Computed values

| formula | system | functional | shortest Co–Si bond length [Å] | maximum bond distance r$_{max}$(Co–Si) [Å] | bond length between surface Co and adsorbate N [Å] |
|---|---|---|---|---|---|
| Si-terminated bare CoSi$_2$(111) surface (outermost trilayer Si-Co-Si) | surface Co atom (bonded to 7 Si, and to N of the adsorbate; 0.4 Å below the adsorbate-free surface's top heavy atom) beside intact adsorbed benzotriazole, at a coverage of 0.91/nm² | r2SCAN+rVV10 | 2.31 | 2.46 | 1.87 |